formula	symmetry	case	theory	avg. transverse strain εT [%]
InAl4PAs4	R3m, No. 160	-1.5% uniaxial strain along [0001]	r2SCAN	0.320